Relaxed structures from a DFT study of cyclo[C(CHCH2)CHCHCHCH] adsorbed on Ni-terminated δ-Ni2Si(100) (axes b < a < c) precovered with 15.3 Si per nm²

They can include metastable forms and reference structures, such as a clean host or a free molecule. Learned potentials proposed many of the starting structures, and made any amorphous part.

A slab (C7H7Ni48Si40), relaxed in rev-vdW-DF2 with the first 32 atoms held:
102
Lattice="10.2355 0 0 -0.551 10.2207 0 0 0 27.5" pbc="T T F"
Ni 0.311 1.679 6
Ni 7.85 4.234 6
Ni 5.154 6.789 6
Ni 2.457 9.344 6
Ni 4.737 0.949 6.646
Ni 2.041 3.504 6.646
Ni 9.58 6.059 6.646
Ni 6.883 8.614 6.646
Si 9.008 0.055 6.872
Si 6.311 2.61 6.872
Si 3.615 5.165 6.872
Si 0.918 7.72 6.872
Si 2.542 1.332 7.232
Si -0.155 3.887 7.232
Si 7.384 6.443 7.232
Si 4.687 8.998 7.232
Ni 8.507 2.226 7.459
Ni 5.81 4.782 7.459
Ni 3.114 7.337 7.459
Ni 0.417 9.892 7.459
Ni 6.777 0.401 8.104
Ni 4.081 2.956 8.104
Ni 1.384 5.511 8.104
Ni 8.923 8.067 8.104
Ni 0.762 2.154 8.508
Ni 8.3 4.709 8.508
Ni 5.604 7.264 8.508
Ni 2.907 9.819 8.508
Ni 9.268 0.329 9.154
Ni 6.571 2.884 9.154
Ni 3.874 5.439 9.154
Ni 1.178 7.994 9.154
Si 5.004 1.23 9.329
Si 2.301 3.786 9.309
Si 7.153 8.891 9.307
Si 9.857 6.342 9.375
Si 8.777 2.487 9.724
Si 6.06 5.077 9.717
Si 3.369 7.635 9.69
Si 0.687 10.153 9.692
Ni 2.799 1.598 9.909
Ni 0.111 4.167 9.926
Ni 7.664 6.726 9.911
Ni 4.95 9.276 9.914
Ni 7.257 0.861 10.634
Ni 4.517 3.465 10.574
Ni 1.877 6.066 10.645
Ni 9.443 8.578 10.694
Ni 7.803 4.201 10.989
Ni 0.225 1.504 11.115
Ni 5.017 6.742 11.117
Ni 2.297 9.191 11.209
Ni 4.659 0.875 11.613
Ni 1.975 3.454 11.577
Ni 6.889 8.569 11.586
Ni 9.542 5.941 11.676
Si 6.203 2.52 11.909
Si 3.554 5.106 12.021
Si 2.432 1.268 12.116
Si 7.303 6.363 12.119
Si 0.828 7.601 12.107
Si 4.669 8.924 12.131
Si 8.384 10.196 12.088
Si 10.016 3.777 12.152
Ni 8.389 2.26 12.501
Ni 5.824 4.689 12.473
Ni 3.179 7.353 12.886
Ni 0.352 9.916 12.885
Ni 3.97 2.883 13.011
Ni 6.683 0.302 13.146
Ni 1.465 5.442 13.059
Ni 8.853 7.859 13.146
Si 2.465 9.397 13.673
Si 5.137 6.602 13.778
Si 0.014 1.562 13.852
Si 1.728 3.229 14.048
Si 6.718 8.41 14.117
Si 7.468 3.859 14.153
Si 9.017 5.683 14.23
Si 4.611 0.859 14.284
Si 0.193 8.575 14.74
Si 8.065 1.645 14.802
Si 5.274 4.441 14.755
Si 2.046 7.053 14.886
Si 0.764 5.038 15.247
Si 3.695 2.794 15.358
Si 6.495 0.003 15.559
Si 8.439 7.621 15.609
C 2.975 7.104 16.617
H 3.768 7.868 16.598
C 3.502 5.765 17.003
C 1.217 4.678 17.114
H 4.586 5.659 17.09
C 3.16 3.229 17.244
C 2.72 4.667 17.163
H 2.18 7.458 17.3
C 0.828 3.283 17.487
C 1.91 2.483 17.572
H 10.028 2.969 17.621
H 0.745 5.478 17.71
H 1.891 1.414 17.785
H 4.043 3.017 17.864

A slab (C7H7Ni48Si40), relaxed in rev-vdW-DF2 with the first 32 atoms held:
102
Lattice="10.2355 0 0 -0.551 10.2207 0 0 0 27.5" pbc="T T F"
Ni 0.311 1.679 6
Ni 7.85 4.234 6
Ni 5.154 6.789 6
Ni 2.457 9.344 6
Ni 4.737 0.949 6.646
Ni 2.041 3.504 6.646
Ni 9.58 6.059 6.646
Ni 6.883 8.614 6.646
Si 9.008 0.055 6.872
Si 6.311 2.61 6.872
Si 3.615 5.165 6.872
Si 0.918 7.72 6.872
Si 2.542 1.332 7.232
Si -0.155 3.887 7.232
Si 7.384 6.443 7.232
Si 4.687 8.998 7.232
Ni 8.507 2.226 7.459
Ni 5.81 4.782 7.459
Ni 3.114 7.337 7.459
Ni 0.417 9.892 7.459
Ni 6.777 0.401 8.104
Ni 4.081 2.956 8.104
Ni 1.384 5.511 8.104
Ni 8.923 8.067 8.104
Ni 0.762 2.154 8.508
Ni 8.3 4.709 8.508
Ni 5.604 7.264 8.508
Ni 2.907 9.819 8.508
Ni 9.268 0.329 9.154
Ni 6.571 2.884 9.154
Ni 3.874 5.439 9.154
Ni 1.178 7.994 9.154
Si 5.002 1.229 9.334
Si 2.303 3.784 9.294
Si 9.847 6.34 9.309
Si 7.147 8.891 9.289
Si 8.781 2.481 9.732
Si 6.049 5.069 9.735
Si 3.369 7.622 9.69
Si 0.689 10.161 9.692
Ni 2.799 1.6 9.916
Ni 0.113 4.167 9.905
Ni 7.649 6.725 9.9
Ni 4.94 9.271 9.914
Ni 7.26 0.853 10.618
Ni 4.505 3.462 10.62
Ni 1.894 6.052 10.677
Ni 9.435 8.603 10.675
Ni 7.827 4.204 10.982
Ni 0.258 1.527 11.133
Ni 4.996 6.724 11.139
Ni 2.327 9.203 11.169
Ni 6.871 8.566 11.545
Ni 4.663 0.875 11.626
Ni 1.992 3.497 11.55
Ni 9.527 6.008 11.557
Si 6.225 2.512 11.886
Si 2.446 1.312 12.142
Si -0.204 3.832 12.143
Si 3.526 5.099 12.097
Si 7.327 6.39 12.133
Si 0.833 7.634 12.068
Si 4.663 8.904 12.14
Si 8.396 10.185 12.088
Ni 5.863 4.69 12.448
Ni 8.424 2.264 12.452
Ni 3.149 7.298 12.905
Ni 0.377 9.935 12.889
Ni 6.741 0.265 13.106
Ni 3.943 2.913 13.11
Ni 1.239 5.455 13.102
Ni 8.861 7.927 13.095
Si 2.498 9.392 13.591
Si 0.092 1.641 13.822
Si 5.123 6.557 13.799
Si 7.552 3.906 14.096
Si 6.733 8.357 14.13
Si 4.665 0.871 14.165
Si 1.8 3.362 14.15
Si 9.228 5.672 14.156
Si 8.108 1.651 14.73
Si 5.263 4.342 14.717
Si 2.017 7.137 14.947
Si 0.22 8.784 14.934
Si 6.535 0.028 15.515
Si 3.731 2.689 15.522
Si 0.9 5.119 15.543
Si 8.521 7.533 15.518
H 2.246 0.141 16.241
H 3.552 8.746 16.256
C 3.08 7.827 16.629
C 0.76 9.865 16.551
H 0.534 0.388 16.772
H 4.919 6.537 16.786
C 3.927 6.783 17.163
C 1.941 7.913 17.585
C 0.92 8.843 17.564
C 3.27 6.136 18.21
H 0.118 8.718 18.3
C 2.058 6.799 18.463
H 3.635 5.257 18.738
H 1.314 6.52 19.208

A slab (C7H7Ni48Si40), relaxed in rev-vdW-DF2 with the first 32 atoms held:
102
Lattice="10.2355 0 0 -0.551 10.2207 0 0 0 27.5" pbc="T T F"
Ni 0.311 1.679 6
Ni 7.85 4.234 6
Ni 5.154 6.789 6
Ni 2.457 9.344 6
Ni 4.737 0.949 6.646
Ni 2.041 3.504 6.646
Ni 9.58 6.059 6.646
Ni 6.883 8.614 6.646
Si 9.008 0.055 6.872
Si 6.311 2.61 6.872
Si 3.615 5.165 6.872
Si 0.918 7.72 6.872
Si 2.542 1.332 7.232
Si -0.155 3.887 7.232
Si 7.384 6.443 7.232
Si 4.687 8.998 7.232
Ni 8.507 2.226 7.459
Ni 5.81 4.782 7.459
Ni 3.114 7.337 7.459
Ni 0.417 9.892 7.459
Ni 6.777 0.401 8.104
Ni 4.081 2.956 8.104
Ni 1.384 5.511 8.104
Ni 8.923 8.067 8.104
Ni 0.762 2.154 8.508
Ni 8.3 4.709 8.508
Ni 5.604 7.264 8.508
Ni 2.907 9.819 8.508
Ni 9.268 0.329 9.154
Ni 6.571 2.884 9.154
Ni 3.874 5.439 9.154
Ni 1.178 7.994 9.154
Si 5.006 1.227 9.315
Si 2.299 3.783 9.272
Si 9.838 6.344 9.34
Si 7.152 8.887 9.31
Si 8.773 2.488 9.727
Si 6.055 5.066 9.726
Si 3.373 7.62 9.693
Si 0.688 10.161 9.697
Ni 2.806 1.603 9.891
Ni 0.107 4.171 9.905
Ni 7.64 6.722 9.938
Ni 4.948 9.271 9.906
Ni 7.259 0.857 10.618
Ni 4.52 3.464 10.619
Ni 1.889 6.031 10.655
Ni 9.423 8.597 10.676
Ni 7.824 4.21 10.996
Ni 0.26 1.566 11.096
Ni 5.032 6.729 11.119
Ni 2.346 9.22 11.165
Ni 2.004 3.499 11.523
Ni 4.692 0.892 11.601
Ni 9.501 6.028 11.61
Ni 6.904 8.56 11.588
Si 6.235 2.531 11.894
Si 0.85 7.626 12.004
Si 2.48 1.335 12.111
Si -0.204 3.822 12.132
Si 3.543 5.098 12.067
Si 4.676 8.91 12.12
Si 8.4 10.217 12.065
Si 7.331 6.399 12.201
Ni 8.425 2.264 12.463
Ni 5.862 4.704 12.489
Ni 3.166 7.292 12.835
Ni 0.387 9.992 12.781
Ni 6.744 0.254 13.11
Ni 3.949 2.923 13.107
Ni 1.238 5.427 13.057
Ni 8.931 8.002 13.206
Si 2.49 9.384 13.589
Si 0.086 1.627 13.834
Si 5.066 6.535 13.851
Si 4.648 0.867 14.136
Si 1.795 3.347 14.123
Si 7.527 3.865 14.142
Si 6.635 8.35 14.163
Si 9.226 5.586 14.279
Si 8.097 1.618 14.739
Si 0.349 8.729 14.685
Si 5.25 4.33 14.765
Si 2.093 7.071 14.889
Si 8.354 7.437 15.442
Si 6.468 0.041 15.517
Si 3.702 2.657 15.51
Si 0.968 5.09 15.534
H 3.276 8.861 16.291
C 2.707 7.965 16.582
C 0.271 9.017 16.601
C 9.065 8.545 16.876
H 8.377 9.408 16.881
H 0.422 10.071 16.898
C 1.34 8.124 17.167
H 4.415 6.647 17.291
C 3.38 6.96 17.42
H 8.946 8.034 17.844
C 1.222 7.17 18.156
C 2.474 6.475 18.324
H 0.322 6.951 18.729
H 2.649 5.673 19.041
